| Formula | Space group | System | Theory | Remark | Result |
|---|---|---|---|---|---|
| step in which adsorbed RuO3(OH) and adsorbed H react to give adsorbed RuO3 and adsorbed H2O on Ru(10-15) | - | - | rev-vdW-DF2 | this method puts whole depositions too far uphill | surface reaction energy ΔE, each adsorbate in its own cell 0.16 eV |
| the reaction Co(tmeda)Cl* + Al(CH3)2Cl2* → Co(tmeda)(CH3)Cl* + Al(CH3)Cl2* on Al/Co-terminated CoAl(110) | - | tmeda: tetramethylethylenediamine | harmonic transition-state theory on RPBE//rev-vdW-DF2 | a bond is so stretched that an adsorbate may be little more than its pieces; a pose with a barely broken bond is lower; the barrier may be far too high, as the path may not begin at the reactant's lowest pose; only an estimate, as no saddle converged | log10 k_fwd (s⁻¹ per site, unit coverages) at 200 °C -18.5; log10 k_fwd (s⁻¹ per site, unit coverages) at 300 °C -13.3; log10 k_fwd (s⁻¹ per site, unit coverages) at 400 °C -9.6 |
| zinc-blende gallium monophosphide | F-43m, #216 | H_i migration, path: the lowest for long-range travel, charge -1 | r²SCAN | not checked against measurements | E_m(ΔV/V_0 = -1.5%, hydrostatic strain) 0.937 eV; E_m(ΔV/V_0 = +1.5%, hydrostatic strain) 0.944 eV; lowest migration barrier over all orientations under -2% biaxial strain in the (001) plane 0.876 eV; diffusion barrier for the most favourable orientation under uniaxial [110] loading, strain -1% 0.919 eV |
| Si36N22C28H54 model of a-SiCN:H at 39 at% H | - | reaction Si-H + NH3 → Si-NH2 + H2 of one molecule with one Si-H bond, one site selected as typical, initial bond length 1.47 Å, attacked Si linked to 1 H and 3 N, leaving-group H to 1 Si | r²SCAN+rVV10 | the glass is a bond-switching model | zero-point contribution to the precursor-state energy (referenced to the gas-phase molecule and pristine glass) 0.03 eV; ΔZPE‡ relative to the separated gas molecule and glass host -0.08 eV; ΔE_ZPE for the reaction of the free gas with the empty glass, with the by-product removed to the gas phase -0.18 eV |
| iridium (Ir) | Fm-3m, #225 | cleavage fracture along a (111) sheet of H_i defects, Γ_H = 3.91 nm⁻² (1 per 4 primitive 2D cells), cell charge q = 0, cleaved between atomic planes spaced by 2.22 Å | r²SCAN+rVV10 on r²SCAN geometries | not checked against measurements | ideal work of separation to form two relaxed surfaces 4.86 J/m2 |
| gaseous ScCp2⁺ | - | singlet, cation of: bis(cyclopentadienyl)scandium | ωB97X-D3(BJ) | - | q_Hirshfeld(Sc) 0.68 e; Hirshfeld charge of each Cp ring 0.16 e |
| In-Ga-Zn oxide (amorphous, 5:1:3 metal atomic ratio) | - | Zn atom (bonded to 4 O; 3.32 Å from the defect) at an O vacancy holding two H (charge 0; as two H on metals; the missing O was bonded to 3 In and 1 Ga; nearest metals Ga at 1.9 Å, In at 2.3 Å, In at 2.3 Å, In at 2.4 Å and In at 3.5 Å) | r²SCAN | not checked against measurements; a learned potential made the glass; with the core hole its sign may differ | ΔE_B(Zn 1s, initial state) with respect to the pristine-film Zn average -0.02 eV; initial-state zinc 1s core-electron binding energy minus that of the same atom without the defect 0.09 eV |
| molybdenum monophosphide (MoP) | P-6m2, #187 | free-standing [2-1-10] nanowire (d = 0.58 nm), 6-atom Mo3P3 repeat unit, axial transport at 300 K | PBEsol + non-self-consistent spin-orbit coupling on rescaled r²SCAN geometries | not checked against measurements; functionals differ widely on its moments; its moments gain little, and may vanish with more k-points | ballistic conductance at E − E_F = -0.2 eV 2.29 G₀; ballistic conductance at E − E_F = -0.1 eV 2.98 G₀; ballistic conductance at E − E_F = +0.1 eV 3.12 G₀; ballistic conductance at E − E_F = +0.2 eV 1.23 G₀ |